Computed values

crystal  symmetry  system  functional  cost of the cheapest exchange of two atoms by a learned potential, in cells that it relaxed and DFT didn't [eV]  height of the lowest other order in the smallest cells, or in any if it lies clearly below the crystal, by a learned potential, in cells that it relaxed and DFT didn't [meV per atom]
Y6Sc3C2N6  P-31m  pair: Sc Y  a learned potential  -0.18  -37